Computed values

[HSE06 + one-dimensional multiphonon theory] 4H-SiC, P_C-Vac_Si associate, on the hexagonal site of C and the quasi-cubic site of Si, net spin 1 μB at charge -2 and 0 μB at charge -3, in a metastable form at charge -3 (remark: the same atoms are lower as another defect; such values missed their lab check badly, and real capture can be far faster): direct multiphonon electron capture cross-section at 300 K, charge state -2 = 6.5e-19 cm², direct multiphonon electron capture cross-section at 150 K, charge state -2 = 6.5e-20 cm², direct multiphonon electron capture cross-section at 450 K, charge state -2 = 1.7e-18 cm², C_n (300 K, direct multiphonon capture, defect charge q = -2 before capture) = 1.3e-11 cm³/s, E_a of the electron capture cross section around 300 K, defect initially in charge state -2 = 0.07 eV
[HSE06 + one-dimensional multiphonon theory] β-Si₃N₄, C_N, on the N site with 3 Si neighbours at a mean 1.74 Å, net spin 1 μB at charge 0 and 0 μB at charge -1, in a metastable form at charge 0 (remark: from an extrapolated curve; other routes probably dominate; such values missed their lab check badly, and real capture can be far faster): hole-capture cross section of the -1 charge state at 300 K, direct multiphonon process = 2.7e-16 cm², hole-capture cross section of the -1 charge state at 150 K, direct multiphonon process = 4.3e-16 cm², hole-capture cross section of the -1 charge state at 450 K, direct multiphonon process = 2.8e-16 cm², hole trapping coefficient at 300 K via direct multiphonon emission, trap charge state -1 prior to capture = 3.1e-09 cm³/s, apparent activation energy E_σ for hole capture at charge -1, from the cross-section near 300 K = -0.01 eV